Calculated properties

DFT (r2SCAN) gives NbMn4P2 (P42/mnm) a lattice parameter a of 6.712 Å, a lattice parameter c of 3.617 Å, a D_calc of 7.635 g/cc, an average distance from each atom to its closest neighbor of 2.263 Å and a shortest interatomic distance of 2.191 Å.